Task: estimate the MACE-MPA-0 (machine-learned potential) result for Ti2Ge (titanium germanide) in P4/nmm.
Answer: energy relative to the P-62m phase 7.62 meV atom⁻¹